Computed values

B2 MnNi [Pm-3m] / DFT-PBEsol / density of states within about 0.4 eV of the Fermi level: 0.803 states/eV per atom / spin polarisation near the Fermi level: -40.87 % / largest spin moment on one atom: 3.425 μB
Co4Ni3Pt [Pmm2] / r2SCAN+rVV10 / density of states within about 0.4 eV of the Fermi level: 0.938 states/eV per atom / spin polarisation near the Fermi level: -70.63 % / largest spin moment on one atom: 2.037 μB
TaHg3 [Pm-3m] / BLYP / density of states within about 0.4 eV of the Fermi level: 0.448 states/eV per atom
Cu3Pt2 [P42/m] / HSE12s / density of states within about 0.4 eV of the Fermi level: 0.317 states/eV per atom
HfSi4Ti [Pmma], neutral interstitial hydrogen atom (H_i), supercell of 48 atoms / OFR2 / density of states within about 0.4 eV of the Fermi level: 0.302 states/eV per atom
N3Zr4 [I4/mmm] / OFR2 / density of states within about 0.4 eV of the Fermi level: 0.485 states/eV per atom
In2Pd9Y [P4/mmm], neutral palladium antisite on the indium site (Pd_In), supercell of 24 atoms / DFT-PBEsol / density of states within about 0.4 eV of the Fermi level: 0.860 states/eV per atom
AlGe2LaTi [I-4m2], neutral titanium antisite on the aluminum site (Ti_Al), supercell of 25 atoms / DFT-r2SCAN / density of states within about 0.4 eV of the Fermi level: 0.695 states/eV per atom
Pd13Si2 [P-1], arsenic replacing silicon (As_Si), 1-in-4 replacement / DFT-HSE06 / density of states within about 0.4 eV of the Fermi level: 0.457 states/eV per atom
HfZrCTe [P63mc], neutral Te vacancy, 32-atom cell / DFT-PBEsol / density of states within about 0.4 eV of the Fermi level: 0.320 states/eV per atom
MoCu5 [P4/mmm], Pd substituting for Cu (site 2 of 3), 1 in 45 / HISS (remark: doubtful) / density of states within about 0.4 eV of the Fermi level: 0.386 states/eV per atom
CrB-type ScSi / DFT-HSE06 / density of states within about 0.4 eV of the Fermi level: 0.392 states/eV per atom